Computed values

rev-vdW-DF2//r2SCAN+rVV10 predicts that the reaction acetone → C3H5O* + H* (by C-H scission, on the surface's metal atoms) on bare TiN(100) slab (1.16 nm² of surface per supercell) (remark: r2SCAN+rVV10 missed its lab check on barriers) has an activation energy from the adsorbed state of 1.00 eV and a transition-state level, with the zero of energy at the separated reactants of 0.04 eV. PBE0-D3(BJ) on r2SCAN+rVV10 geometries predicts that the reaction Si-H + H2O → Si-OH + H2 of one molecule with one Si-H bond in a-Si:H with C_H = 10 at.% (simulation cell: H12Si108) (mean value for 3 representative bonds) (remark: barely checked against measurements; a learned potential made the glass; probably about 0.2 eV too low, to judge by coupled cluster on molecules) has an activation energy relative to the molecule's lowest-energy state next to the bond of 1.25 eV. rev-vdW-DF2//r2SCAN+rVV10 predicts that the reaction N-H* + HfCpCl3 → N-Hf(C5H5)Cl2* + HCl (HfCpCl3 = trichloro(cyclopentadienyl)hafnium) on AlN(0001) with three NH2 and one NH3 per four surface Al atoms (1.00 nm² of surface per supercell) (remark: r2SCAN+rVV10 missed its lab check on barriers; the polar slab has an unscreened field) has an activation energy from the adsorbed state of 1.11 eV and a transition-state level, with the zero of energy at the separated reactants of 0.55 eV. r2SCAN+rVV10 predicts that the reaction O-H* + SiMe2(NMe2)2 → O-SiMe2(NMe2)* + HNMe2 (first ligand exchange) on hydroxylated HfO2 (monoclinic) (-111), 2.3 terminal + 2.3 bridging OH/nm^2 (slab model with a 1.31 nm² lateral cell) (remark: this method missed its lab check on barriers; a higher saddle may lie on the way; a lower path may exist; the barrier may be largely the molecule's release from another site) has an activation barrier relative to the adsorbed state of 1.03 eV, a ΔE‡ measured from the infinitely separated reactants of -0.37 eV and an effective energy barrier including the desorption step (largest climb from any state to any later state) of 1.03 eV. ωB97M-V//r2SCAN+rVV10 gives the ligand transfer F* + TiCl4 → Cl* + TiFCl3, which hands Cl to a top Ga atom (originally bonded to 3 F and 2 O) on fluorinated β-Ga2O3(010) with 11.6 F/nm² (periodic surface cell, 1.37 nm² in area) (remark: r2SCAN+rVV10 missed its lab check on barriers; a higher saddle may lie on the way; a lower path may exist; the saddle may be that of another motion; the surface is metastable, as it has a lower form) an activation barrier relative to the adsorbed state of 0.54 eV, a relative energy of the transition state, with the separated reactants as zero of -0.90 eV, a reverse barrier from the adsorbed products of 0.99 eV and an overall activation barrier including product desorption (maximum energy increase from any state to a subsequent one) of 1.27 eV. rev-vdW-DF2//r2SCAN+rVV10 predicts that the reaction Hf(NEtMe)4 → Hf(NEtMe)3* + NEtMe* (Hf(NEtMe)4 = tetrakis(ethylmethylamido)hafnium) on a-WO3 surface (4.1 OH nm⁻²) representing the native oxide of tungsten (1.46 nm² of surface per supercell) (remark: r2SCAN+rVV10 missed its lab check on barriers; from a constrained structure, not a true saddle; one patch of a glass that a learned potential made) has an activation energy from the adsorbed state of 0.22 eV and a transition-state level, with the zero of energy at the separated reactants of -1.35 eV. rev-vdW-DF2//r2SCAN+rVV10 gives the reaction aniline → C6H6N* + H* (by C-H scission) on bare RuO2(110) slab (1.18 nm² of surface per supercell) (remark: r2SCAN+rVV10 missed its lab check on barriers; its electronic state is in doubt; r2SCAN+rVV10's magnetism here may be an artefact) an activation energy from the adsorbed state of 0.61 eV and a transition-state level, with the zero of energy at the separated reactants of -1.70 eV. r2SCAN on r2SCAN+rVV10 geometries gives the reaction Si-O + NH3 → Si-NH2 + H-O of one molecule with one Si-O bond in regular-density glassy SiO2 (structure created by bond switching) (for one representative 1.61 Å Si–O bond, attacked Si coordinated by 4 O, leaving O by 2 Si, Si–O–Si angle 146°) (remark: barely checked against measurements; the glass is a bond-switching model; other bonds change too; probably about 0.2 eV too low, to judge by coupled cluster on molecules; includes the molecule's move from another atom, where it may react more easily) an activation energy relative to the molecule's lowest-energy state next to the bond of 1.94 eV. r2SCAN+rVV10 predicts that the reaction SiH4(g) → SiH3* + H* (dissociative adsorption) at facing atoms of two dimer rows (bare Si and bare Si) on adsorbate-free Si(001)-(2×1) (slab model with a 2.36 nm² lateral cell) (remark: this method missed its lab check on barriers; a state with two lone dangling bonds may have a lower, spin-polarized form) has an activation barrier relative to the adsorbed state of 0.03 eV, a ΔE‡ measured from the infinitely separated reactants of -0.40 eV, a reverse barrier of 1.67 eV and an Ea,overall (largest energy increase from any state to a later one) of 0.03 eV. r2SCAN+rVV10 predicts that the etch step *WF5 + *F → WF6(g) (the W is an adatom, and takes F from the terrace) on F-covered W(110) (8.0 F atoms per nm² on the terrace) (periodic surface cell, 1.13 nm² in area) (remark: not checked against measurements; a higher saddle may lie on the way) has an activation energy of 1.61 eV, a reverse barrier from the adsorbed products of 0.08 eV and an overall activation barrier including product desorption (maximum energy increase from any state to a subsequent one) of 3.55 eV. rev-vdW-DF2//r2SCAN+rVV10 gives the reaction BH3(g) → BH2* + H* (dissociative adsorption; BH2 goes to the Ge atom and H to the Si atom) at neighbouring atoms of two dimers in one row (bare Si and bare Ge) on clean Si(001)-2×1 (2.36 nm² cell) (remark: r2SCAN+rVV10 missed its lab check on barriers; a higher saddle may lie on the way; the saddle covers only a later part of the step) an activation barrier relative to the adsorbed state of 1.09 eV, a ΔE‡ measured from the infinitely separated reactants of -0.86 eV and a reverse barrier of 0.32 eV. rev-vdW-DF2//r2SCAN+rVV10 predicts that the reaction Be (adatom) + Ga (top layer) → Be (top layer) + Ga (adatom) (an adatom's exchange into the top layer) on GaN(11-20) surface without adsorbates (slab model with a 1.14 nm² lateral cell) (remark: not checked against measurements) has an activation energy of 0.67 eV and a reverse barrier of 2.69 eV. rev-vdW-DF2//r2SCAN+rVV10 gives the etch step *In + *OH + HF(g) → *In-F + H2O(g) (HF turning OH into H2O, with its F going to In; once the site has reacted with 1 HF) on clean surface of amorphous InGaZnO4 (periodic surface cell, 1.16 nm² in area) (remark: not checked against measurements; one patch of a glass that a learned potential made) an activation barrier relative to the adsorbed state of 0.23 eV, a relative energy of the transition state, with the separated reactants as zero of -0.17 eV, a reverse barrier from the adsorbed products of 0.17 eV and an overall activation barrier including product desorption (maximum energy increase from any state to a subsequent one) of 0.39 eV. RPBE//r2SCAN+rVV10 predicts that the ligand transfer F* + SiCl2(CH3)2 → Cl* + SiFCl(CH3)2, which hands Cl to a top Al atom (originally bonded to 2 O and 2 F) on non-crystalline Al2O3 with 7.2 F atoms per square nanometre (periodic surface cell, 1.11 nm² in area) (remark: r2SCAN+rVV10 missed its lab check on barriers; one patch of a glass that a learned potential made; the barrier may be largely the molecule's release from another site; the surface is metastable, as it has a lower form) has an activation barrier relative to the adsorbed state of 0.93 eV, a relative energy of the transition state, with the separated reactants as zero of 0.85 eV and a reverse barrier from the adsorbed products of 0.84 eV. optB88-vdW//r2SCAN+rVV10 gives the reaction Ru(acac)2(CO)2 → Ru(acac)(CO)2* + acac* (Ru(acac)2(CO)2 = bis(acetylacetonato)dicarbonylruthenium) on Ru(0001) (clean surface) (1.57 nm² of surface per supercell) (remark: r2SCAN+rVV10 missed its lab check on barriers; a higher saddle may lie on the way; crowded by its periodic images; the adsorbed molecule has a nearly broken bond) an activation energy from the adsorbed state of 0.77 eV. PBE0-D3(BJ) on r2SCAN+rVV10 geometries gives the reaction Si-CH3 + NH3 → Si-NH2 + CH4 of one molecule with one Si-CH3 bond in Si22C22O33H66 supercell representing low-k OSG (SiCOH) with one terminal methyl per Si (mean value for 2 representative bonds) (remark: barely checked against measurements; the glass is a bond-switching model; probably about 0.2 eV too low, to judge by coupled cluster on molecules; the molecule may have easier ways to react; at some sites it includes the molecule's move from another atom, where it may react more easily) an activation energy relative to the molecule's lowest-energy state next to the bond of 2.11 eV. r2SCAN+rVV10 gives the reaction SiH2* → Si* + H2(g) (elimination from an adsorbed fragment; the group's H leaves with one of its own H atoms) bridging neighbouring atoms of two dimers in one row (Ge and Ge) on otherwise H-covered Ge(001)-2×1 (2.56 nm² cell) (remark: not checked against measurements) an activation energy of 1.96 eV and a reverse barrier from the adsorbed products of 0.72 eV. RPBE//r2SCAN+rVV10 predicts that the reaction N (adatom) + Si (top layer) → N (top layer) + Si (adatom) (an adatom's exchange into the top layer) on clean Si(001)-2×1, strained by −1.5% in its plane (2.29 nm² cell) (remark: not checked against measurements) has an activation energy of 0.85 eV, a reverse barrier of 0.46 eV and an Ea,overall (largest energy increase from any state to a later one) of 0.92 eV. rev-vdW-DF2//r2SCAN+rVV10 gives the reaction MoO2Cl* → MoO2* + Cl* (further dissociation; following MoO2Cl2 → MoO2Cl* + Cl*; the grafted Mo is bonded to four Co of the surface) on clean (0001) surface of Co (slab model with a 0.84 nm² lateral cell) (remark: not checked against measurements) an activation energy of 0.69 eV and a reverse barrier of 0.06 eV. rev-vdW-DF2//r2SCAN+rVV10 predicts that the etch step (*N)2(*NH)SiF + PF5(g) → (*N)2SiF2···*NH(PF4) (PF5 adding across the Si-N back bond (to *NH)) on NH2/NH-terminated β-Si3N4(0001) (6.0 NH2/nm², 6.0 NH/nm²) (simulation box with 1.50 nm² in-plane area) (remark: r2SCAN+rVV10 missed its lab check on barriers; a higher saddle may lie on the way; other bonds change too; the saddle covers only a later part of the step) has an activation barrier relative to the adsorbed reactants of 4.07 eV, a transition-state energy minus the sum of the isolated reactant energies of 3.67 eV and an overall activation barrier ΔE‡ (largest uphill difference between any state and a subsequent one) of 4.07 eV. rev-vdW-DF2//r2SCAN+rVV10 gives the reaction In (adatom) + Ge (top layer) → In (top layer) + Ge (adatom) (an adatom's exchange into the top layer) on otherwise bare Si(001)-2×1 surface with a full top layer of Ge atoms (slab model with a 2.36 nm² lateral cell) (remark: not checked against measurements; its electronic state is in doubt) an activation energy of 1.39 eV and a reverse barrier of 0.35 eV. rev-vdW-DF2//r2SCAN+rVV10 gives the reaction Ru(EtCp)(NC4H4) → C11H12NRu* + H* (by C-H scission; Ru(EtCp)(NC4H4) = (ethylcyclopentadienyl)(pyrrolyl)ruthenium) on amorphous MoO3, OH coverage 4.1 nm⁻² (native MoOx model) (1.46 nm² of surface per supercell) (remark: r2SCAN+rVV10 missed its lab check on barriers; from a constrained structure, not a true saddle; its electronic state is in doubt; one patch of a glass that a learned potential made) an activation energy from the adsorbed state of 2.78 eV and a transition-state level, with the zero of energy at the separated reactants of 1.47 eV. RPBE//r2SCAN+rVV10 predicts that the etch step *Al + *Cl → AlCl(g) (the Al is an adatom, and takes Cl from the terrace) on RuAl(110) with 1.0 Cl per nm² on its terrace (1.00 nm² cell) (remark: not checked against measurements; its electronic state is in doubt; r2SCAN+rVV10's magnetism here may be an artefact) has an activation energy of 0.28 eV, a reverse barrier from the adsorbed products of 0.95 eV and an overall activation barrier including product desorption (maximum energy increase from any state to a subsequent one) of 2.60 eV. r2SCAN+rVV10 gives the ligand transfer F* + Si(CH3)4 → CH3* + SiF(CH3)3, which hands CH3 to a top Zr atom (originally bonded to 6 F) on ZrF4(100) in the β phase (periodic surface cell, 1.54 nm² in area) (remark: this method missed its lab check on barriers; a lower path may exist) an activation barrier relative to the adsorbed state of 1.51 eV, a relative energy of the transition state, with the separated reactants as zero of 0.97 eV, a reverse barrier from the adsorbed products of 1.25 eV and an overall activation barrier including product desorption (maximum energy increase from any state to a subsequent one) of 1.51 eV.